an O vacancy with added 2 F near the interface of SiO2 on Si(001) (model 2) (within non-crystalline SiO2, 0.2 Å from interface no. 1) was studied in HISS (remark: one site in one model; shallow levels aren't counted), where its stable charge across the gap of Si equals 0.00 e.